formula, symmetry, system, functional, remark, me* [m_0]
HfPt2Se3Te3, "P31m, No. 157", -, r2SCAN-L, doubtful, 0.58
C3H7NO2, P-1, at 2 GPa, HSE06+D3, doubtful: two programs disagree under rVV10, 2.67
Hg2Be4S3Se3, "P3m1, No. 156", -, HSE06, -, 0.27
kyanite (Al2SiO5), -, "(001)-plane biaxial strain: +2%, cell clamped out of plane", PBEsol, doubtful: a label or description may not fit the structure that was computed, 0.39
Rb3RhH6, "Fm-3m, No. 225", pressurized to 6 GPa, PBEsol, -, 0.55
In8AlGaP6As4, "C2, No. 5", -, r2SCAN, -, 0.07
Cu2ZnCdGa2S6, "P1, No. 1", +1.2% (001) biaxial strain, HSE06, -, 0.18
CaIn2O4, "I4/mmm, No. 139", -, LDA, -, 0.20